Simulation summary

LaInO3 (space group P6_3/mmc, no. 194) (at 4 GPa) was studied in PBEsol, where its minimum optical phonon frequency ω_min at the Γ point (imaginary modes negative) equals 69.40 1/cm.

Within HSE06, Cd2HgSnS4 (space group Pmm2, no. 25) is found to have a minimum optical phonon frequency ω_min at the Γ point (imaginary modes negative) of 18.69 1/cm.

NbCo2B4 (space group Immm, no. 71) was studied in HSE06, where its minimum optical phonon frequency ω_min at the Γ point (imaginary modes negative) equals 202.1 1/cm.

In2GaAlAs4 (space group Cm, no. 8) was studied in PET-OMAD-S (machine-learned potential), where its minimum optical phonon frequency ω_min at the Γ point (imaginary modes negative) equals 42.53 1/cm.